{"formula": "baddeleyite-type HfO2", "case": "pair made of a carbon-on-oxygen substitution and a strontium-on-hafnium substitution, q = +2, 3-coordinate O site, point group C1", "xc": "PBEsol at r2SCAN's lattice", "mean separation of the defect's carbon atom from 2 neighbouring oxygen atoms [Å]": 1.328}
{"formula": "alpha-quartz SiO2", "case": "pair made of a carbon-on-silicon substitution and the lithium interstitial, C1 geometry, q = 0", "xc": "HSE06 at r2SCAN's lattice", "mean separation of the defect's carbon atom from 2 neighbouring oxygen atoms [Å]": 1.339}